First-principles data

With PBEsol, we obtain for alpha-quartz SiO2 (P3221, No. 154) a net magnetization of 0.0 μ_B/atom.
With r²SCAN, we obtain for Zr6Ni16Ge7 (Fm-3m) a net magnetization of 0.0 μ_B/atom.
With r²SCAN, we obtain for BaSc31Se32 (P4/mmm) a net magnetization of 0.0 μ_B/atom.
With r²SCAN+D4, we obtain for GeTa52Se27 (I4, No. 79) a net magnetization of 0.0 μ_B/atom.
Calculations on Cs3BS3 (R-3c, No. 167) with r²SCAN0 yield a net magnetization of 0.0 μ_B/atom.
Calculations on Sr2PbSnTe4 (R-3m) with r²SCAN+rVV10 yield a net magnetization of 0.0 μ_B/atom.
With r²SCAN, we obtain for Ba2Pd6Si (Fm-3m, No. 225) a net magnetization of 0.0 μ_B/atom.
With r²SCAN+rVV10, we obtain for La2CoSi (R3m, No. 160) a net magnetization of 0.0 μ_B/atom.
Calculations on Co3Ir2Zn2Ga4 (P-3m1) with PBEsol yield a net magnetization of 0.0 μ_B/atom.
With r²SCAN, we obtain for La3Sb2Se3 (P4/nmm, No. 129) a net magnetization of 0.0 μ_B/atom.
With r²SCAN+rVV10, we obtain for Sc2HTe (P4/nmm, No. 129) a net magnetization of 0.0 μ_B/atom.
Calculations on YScZn2P2O2 (R3m, No. 160) with HSE06 yield a net magnetization of 0.0 μ_B/atom.